DFT results

r²SCAN run on monoclinic Li1 S8 in Cm, monoclinic finished: lattice parameter a = 10.24 Å, b-axis lattice constant = 7.835 Å, length of lattice vector c = 6.197 Å, density ρ = 2.194 g cm⁻³, mean nearest-neighbour (NN) spacing = 1.963 Å, β angle of the conventional unit cell = 126.7 °
OFR2 run on monoclinic Al1 Ga5 P2 Sb4 in C2, monoclinic, -2.4% biaxial (001) strain at constant perpendicular cell length finished: calculated E_g (direct) = 0.818 eV